DFT results

AlPdCoSc in #216; DFT-r2SCAN; electronic density of states near the Fermi level (within about 0.4 eV) 0.310 states/eV per atom; spin polarisation near the Fermi level 51.53 %; largest local magnetic moment (spin contribution) 1.381 μ_B
Sn4Pt3La2Mg in #21; HSE03; electronic density of states near the Fermi level (within about 0.4 eV) 0.331 states/eV per atom
Al3Ru2 in #139, gold at the ruthenium position, 1/18 substitution; DFT-PBEsol; electronic density of states near the Fermi level (within about 0.4 eV) 0.280 states/eV per atom
PtK4P2 in #166; HISS; electronic density of states near the Fermi level (within about 0.4 eV) 0.606 states/eV per atom
Pd9ZrSb2 in #123; DFT-HSE06; electronic density of states near the Fermi level (within about 0.4 eV) 0.351 states/eV per atom
W3V2Ta in #123, niobium at the tungsten position (next to 8 V and 6 W), 1/12 substitution; r²SCAN+D3(BJ)-ATM; electronic density of states near the Fermi level (within about 0.4 eV) 0.860 states/eV per atom
IrCr3 in #223; DFT-r2SCAN; electronic density of states near the Fermi level (within about 0.4 eV) 1.307 states/eV per atom
Au2RhSc in #123, lutetium at the scandium position, 1/8 substitution; DFT-HSE06; electronic density of states near the Fermi level (within about 0.4 eV) 0.137 states/eV per atom
U2SbAsSe2 in #11; DFT-PBEsol; electronic density of states near the Fermi level (within about 0.4 eV) 1.833 states/eV per atom; spin polarisation near the Fermi level 81.27 %; largest local magnetic moment (spin contribution) 2.119 μ_B
Al3CuIr3 in #8; DFT-PBEsol; electronic density of states near the Fermi level (within about 0.4 eV) 0.568 states/eV per atom
SrAg3Ga in I4mm, neutral Ga vacancy, 25-atom cell; DFT (LDA); electronic density of states near the Fermi level (within about 0.4 eV) 0.398 states/eV per atom
W2NbC3 in #187, boron at the carbon position (next to 6 W), 1/12 substitution; DFT-PBEsol; electronic density of states near the Fermi level (within about 0.4 eV) 0.451 states/eV per atom
ZnAg4La in #216, strontium at the lanthanum position, 1/4 substitution; HSEsol; electronic density of states near the Fermi level (within about 0.4 eV) 0.402 states/eV per atom
NbTaCuSb3 in #24; DFT-HSE06; electronic density of states near the Fermi level (within about 0.4 eV) 0.405 states/eV per atom
TiCo6Al5 in Cmmm, neutral Co-on-Al antisite (site 1 of 3), 36-atom cell; DFT-PBEsol; electronic density of states near the Fermi level (within about 0.4 eV) 0.661 states/eV per atom; spin polarisation near the Fermi level -9.93 %; net spin magnetisation per cell 3.339 μ_B; largest local magnetic moment (spin contribution) 1.463 μ_B
CoTi2 in #227, bismuth at the titanium position (6-fold site), 1/16 substitution; vdW-DF2; electronic density of states near the Fermi level (within about 0.4 eV) 1.183 states/eV per atom